{"compound": "amorphous InGaZnO4 cooled from the melt at 270 K/ps", "system": "metal with a share of the trapped electrons at an O vacancy holding one H (charge -1; with two electrons trapped on metals)", "method": "HSE06 on r²SCAN geometries", "remark": "such values missed their lab check, which had only other elements; a learned potential made the glass; most sites may ionize in a larger cell; some sites aren't minima in HSE06; most sites include a lasting rearrangement of the glass; most sites are probably less stable than at charge +1", "size of the quadrupole coupling C_Q of ¹¹⁵In (mean over 28 sites where that is In) [MHz]": 328, "size of the quadrupole coupling C_Q of ¹¹⁵In (lowest of 28 sites where that is In) [MHz]": 106, "size of the quadrupole coupling C_Q of ¹¹⁵In (highest of 28 sites where that is In) [MHz]": 585, "scatter (1σ) of the size of the quadrupole coupling C_Q of ¹¹⁵In (over 28 sites where that is In) [MHz]": 114, "size of the quadrupole coupling C_Q of ¹¹⁵In (mean over the 10 sites where it's bonded to 3 O) [MHz]": 358, "size of the quadrupole coupling C_Q of ¹¹⁵In (mean over the 9 sites where it's bonded to 4 O) [MHz]": 280}